Simulation summary

At the PBE+U level, Sr2TiSnO6 (space group I4/m, tetragonal) shows an average volume per atom of 13.2 A^3/atom.
According to r2SCAN meta-GGA, Bi (space group Im-3m, cubic) has a near-Fermi-level density of states (DOS, window half-width ≈ 0.2 eV) of 0.647 states/eV per atom and a mean Fermi speed of 13.73 10⁵ m/s.
According to HSE06@PBE, ordered ZnS0.5Se0.5 (space group P3m1, trigonal) (-0.75% biaxial strain parallel to (0001)) has a calculated min. direct gap of 2.775 eV.
According to HSE06 hybrid DFT, CdCoF4 (space group Cmmm, orthorhombic) has a calculated electronic band gap of 3.63 eV.
At the GGA-PBEsol level, ZrO2 (space group P42/nmc) (+2% uniaxial strain along [100]) shows a lattice parameter c of 5.169 angstrom, a crystallographic density Dx of 6.103 g cm⁻³, a mean NN distance of 2.076 angstrom, a shortest O–X distance (X in the first shell) of 2.066 angstrom, a longest O–X distance (X = first-shell neighbor) of 2.096 angstrom and a mean strain normal to the load axis of -0.641 %. In experiments on unstrained ZrO2 (tetragonal, P42/nmc), a = 3.596, c = 5.189 Å and the density is 6.1 g/cm³.
At the GGA-PBE level, ordered Cd0.5Zn0.5O (space group P3m1, trigonal) shows a heat of formation of -1.18 eV atom⁻¹.
At the GGA-PBEsol level, Mn2OSe (space group P-4m2, tetragonal) (+2% biaxial (001) strain at constant perpendicular cell length) shows a net spin moment of 0.00 μ_B/atom.
According to PBE+D3(BJ), Ti3O4Te2 (space group P-3m1) has a crystallographic density Dx of 5.614 g cm⁻³, a mean NN distance of 2.262 angstrom, an a of 3.096 angstrom, a lattice parameter c of 16.50 angstrom and a mean O-site bond distance (CN = 3) of 2.012 angstrom.
At the EAM (force field) level, Fe2Co2PtNi (space group P4mm) (+2.4% biaxial strain in the (001) plane, other dimensions held) shows a strain energy of 16.55 meV per atom and an average in-plane normal stress (+ tensile, − compressive) of 9.008 GPa.
At the PET-OMat-S (machine-learned potential) level, Ni3Ag3Al2 (space group Pmm2, orthorhombic) (-2% biaxial strain parallel to (001)) shows an average volume per atom of 14.0 A^3/atom.
At the GGA-PBEsol level, AuSi2N3 (space group Cmc2_1, orthorhombic) (+2.4% biaxial strain parallel to (100)) shows an average volume per atom of 11.5 A^3/atom.
According to r2SCAN meta-GGA, Ti3Al3C5 (space group P63/mmc) (+2% biaxial strain in the (0001) plane) has an average volume per atom of 11.0 A^3/atom.
According to PBE+U, ordered CuGa0.5Al0.5O2 (space group P-3m1, trigonal) has an electron band mass of 0.49 m₀.
According to PET-MAD-S 1.6 (machine-learned potential), PbCdTe2 (space group P-4m2, tetragonal) has an average volume per atom of 41.1 A^3/atom.
At the vdW-DF-cx level, FePdNiPt (space group P4/mmm) (+2.4% biaxial strain in the (001) plane) shows a net spin moment of 1.12 μ_B/atom.
At the GGA-PBEsol level, delta-NbNi3 (-3% biaxial strain parallel to (001)) shows a near-Fermi-level density of states (DOS, window half-width ≈ 0.2 eV) of 0.624 states/eV per atom.